First-principles data

Formula & Method & Remark & Reaction energy at infinite separation of the adsorbed species [eV] \\
\hline
cyclo[C(C)CCHCHCHCH](ads) + O(ads) → cyclo[C(C)CCCHCHCH](ads) + OH(ads) on Ru(10-15) & optB88-vdW//rev-vdW-DF2 & not checked against measurements & 0.77 \\